Computed values

Crystal & Space group & Case & Functional & Remark & Result \\
\hline
MnPd5Bi & P4/mmm & spins parallel & LDA (VWN) & - & maximum site-projected spin moment 3.836 Bohr magnetons \\
ErAlH6 & R-3m, no. 166 & - & DFT (PBEsol) & - & maximum site-projected spin moment 2.710 Bohr magnetons \\
ScNiGe & Pnma, no. 62 & - & DFT (PBE) & - & maximum site-projected spin moment 0.000 Bohr magnetons \\
U3O8 & Cmmm, no. 65 & +1.5% biaxial strain in the (010) plane & DFT (PBEsol) & - & maximum site-projected spin moment 0.640 Bohr magnetons; E(ε) − E(0) 7.888 meV atom⁻¹; average in-plane stress (tensile positive) 5.328 GPa \\
CrHfF6 & I4/mmm, no. 139 & spins ferromagnetic & DFT (LDA) & - & maximum site-projected spin moment 3.317 Bohr magnetons \\
CmS2 & P21/m, no. 11 & -1.6% uniaxial strain along [001] & PBEsol+D4 & - & maximum site-projected spin moment 6.484 Bohr magnetons; E(ε) − E(0) 2.290 meV atom⁻¹; applied uniaxial stress (σ > 0 for tension) -2.481 GPa \\
Ba6Ni5O15 & R32 & +1% biaxial strain in the (10-10) plane & hybrid DFT (HSE06) & - & maximum site-projected spin moment 1.701 Bohr magnetons \\
OsInO4 & P21/c & - & hybrid DFT (HSE06) & doubtful: the run may have ended in a false, metastable or unconverged electronic or spin state & maximum site-projected spin moment 0.764 Bohr magnetons \\